Simulation summary

| formula | symmetry | system | theory | result |
|---|---|---|---|---|
| CoNiPdRu | Pmmm | - | GGA-PBE | maximum distance from Ni to its first-shell neighbors 2.709 Å |
| CoFeNi2 | Pmm2 | -1.2% (100) biaxial strain | GGA-PBEsol | maximum distance from Ni to its first-shell neighbors 2.481 Å; strain perpendicular to the (100) plane 1.430 % |
| FeNiPdPt | Cmmm | - | GGA-PBE | maximum distance from Ni to its first-shell neighbors 2.816 Å |
| NbNi2Sc | Pm | ε_[001] = -3%, uniaxial | GGA-PBE | maximum distance from Ni to its first-shell neighbors 3.070 Å; average strain perpendicular to the loading direction 1.373 % |